{"formula": "ZrNBr", "sg": "R-3m", "case": "V on Zr's site", "xc": "r²SCAN+rVV10 with HSE06 band edges", "number of unpaired electrons (q = +1)": 0.00, "number of unpaired electrons (q = 0)": 1, "number of unpaired electrons (q = -1)": 2}
{"formula": "monoclinic Ti2Bi2O7", "sg": "C2/m", "case": "point defect V_Ti", "xc": "r²SCAN with HSE06 band edges", "remark": "further charges may be stable", "number of unpaired electrons (q = +4)": 0.00, "number of unpaired electrons (q = +3)": 1, "number of unpaired electrons (q = +2)": 0.00, "number of unpaired electrons (q = 0)": 2, "number of unpaired electrons (q = -1)": 1, "number of unpaired electrons (q = -2)": 0.00}
{"formula": "triclinic Ba3Nb2O18P4", "sg": "P-1", "case": "point defect Nb_i", "xc": "r²SCAN with HSE06 band edges", "remark": "further charges may be stable", "number of unpaired electrons (q = +5)": 0.00, "number of unpaired electrons (q = +4)": 1, "number of unpaired electrons (q = +3)": 2, "number of unpaired electrons (q = +2)": 3, "number of unpaired electrons (q = +1)": 0.00}
{"formula": "triclinic SnTiCa2Si2O10", "sg": "P-1", "case": "point defect V_Sn", "xc": "r²SCAN with HSE06 band edges", "number of unpaired electrons (q = -2)": 0.00, "number of unpaired electrons (q = -3)": 1, "number of unpaired electrons (q = -4)": 0.00}